Simulation summary

Formula	Space group	Method	Remark	Total magnetic moment per atom [μB/atom]	experiment
Ca6Cu5Si7	P-62m, No. 189	r²SCAN	-	0.0	-
CsHg2Cl5	C2/m	r2SCAN+rVV10	-	0.0	-
Na2CuN	Pbcm, No. 57	HSE06	-	0.0	-
GdNi	P63/mmc	GGA-PBE	-	3.6	GdNi (Cmcm): saturation moment per atom 3.7 μB (bulk magnetization)
RbAlTiO4	P2_1/m, No. 11	r2SCAN+rVV10	-	0.0	-
LiDyS2	R-3m	r²SCAN	4f moments left out	0.0	-
HfMoO4(TeO3)	P3m1, No. 156	r²SCAN	-	0.0	-
RbAu2Se2	C2/m, No. 12	r2SCAN+rVV10	-	0.0	-